Calculated properties

Li₄NaF₅ [I4/mmm] ([001], [100] shear strain component = +2.25%) was studied in vdW-DF-cx (remark: doubtful), where its harmonic mean of the directional hole effective masses equals 2.381 m0.
Ge₂N₂O [Imm2] (under uniaxial strain of -1.5% in the [010] direction) was studied in GLLB-SC, where its harmonic mean of the directional hole effective masses equals 1.587 m0.
Within PBE, HfZr₂SiO₈ [Pm] is found to have a harmonic mean of the directional hole effective masses of 2.106 m0.
Within PBE, LuScTa₂O₈ [P2] (remark: doubtful) is found to have a harmonic mean of the directional hole effective masses of 2.857 m0.
Within LDA, Ba₃SrTa₂O₉ [P3̄m1] (-3% equibiaxial strain in (0001)) is found to have a harmonic mean of the directional hole effective masses of 1.311 m0, a strain energy E_s of 17.16 meV/atom and an average in-plane stress (tensile positive) of -6.359 GPa.
In₂GeSiO₇ [Cm] was studied in SCAN (remark: doubtful), where its harmonic mean of the directional hole effective masses equals 2.400 m0.
SnSi5C6 [Cm] (-0.75% uniaxial strain along [001]) was studied in PBE, where its harmonic mean of the directional hole effective masses equals 0.720 m0, its strain energy E_s equals 1.035 meV/atom and its uniaxial stress σ (positive in tension) equals -3.662 GPa.
CsLiTaNbO₆ [R3m] was studied in PBE, where its harmonic mean of the directional hole effective masses equals 1.681 m0.